Computed values

formula  symmetry  method  result
CuCdGaS3  I-42d  r2SCAN  density 4.58 g/cm³; energy above competing phases 24 meV/atom; cohesive energy 3.49 eV/atom
BeRh2Ti  Fm-3m  r2SCAN  density 8.58 g/cm³; energy above competing phases -80 meV/atom; cohesive energy 5.71 eV/atom; states at Fermi level 0.08 per eV per atom